compound  symmetry  theory  surface formation energy [J/m²]
hexagonal H1 Mo4 N3 (10-12) surface  P63/mmc, #194  GGA-PBEsol  2.6